orthorhombic MgZr2In intermetallic [Fmmm] was studied in vdW-DF2 (remark: doubtful: the cell and its end members may not have kept one structure), where its excess enthalpy over a mechanical mixture of I4/mmm MgZr3 and I4/mmm MgIn3 equals -103.1 meV atom⁻¹.